bare W(110), reaction [C6H5N]H* + Al(iBu)3 → [C6H5N]Al(iBu)2* + isobutane (Al(iBu)3 = triisobutylaluminium) at a full inhibitor layer of aniline (bound by aniline → C6H6N* + ½ H2; 2.7 per nm²), 1.48 nm² cell / r²SCAN+rVV10 / reacting H-C distance at the transition state: 1.44 Å / reacting Al-N distance at the transition state: 1.95 Å / reacting N-H distance at the transition state: 1.37 Å / reacting Al-C distance at the transition state: 2.23 Å
amorphous SiO2 with 4.1×10¹⁴ OH/cm², reaction O-H* + Ru(tmm)(CO)3 → O-Ru(CO)3(tmm·H)* (Ru(tmm)(CO)3 = tricarbonyl(trimethylenemethane)ruthenium) at a full inhibitor layer of phenylphosphonic acid (bound by PhPO3H2 + OH* → PC6H6O3* + H2O; 3.4 per nm²), less one molecule per cell,, surface cell area 1.45 nm² / r²SCAN+rVV10 (remark: one patch of a glass that a learned potential made; the slab has a lower form) / reacting H-C distance at the transition state: 1.31 Å / reacting Ru-O distance at the transition state: 3.49 Å / reacting O-H distance at the transition state: 1.44 Å / reacting Ru-C distance at the transition state: 2.43 Å